Simulation summary

TiTaVMoSi8 in Pmm2 was studied in PET-MAD-S 1.6 (machine-learned potential), where its volume equals 14 Å³/atom.

Within rVV10, a two-dimensional crystal of α-HfNBr (3 monolayers) is found to have a computed band gap of 2.2 eV.

Within DFT (PBE), PdNiSi2 in P21/m is found to have a lattice constant a of 5.418 Å, a lattice constant b of 3.414 Å and a lattice constant c of 5.922 Å.

the ScTaO4(010) surface in P-1 (10.2 Å slab) was studied in hybrid DFT (HSE06), where its ionization energy equals 4.6 eV.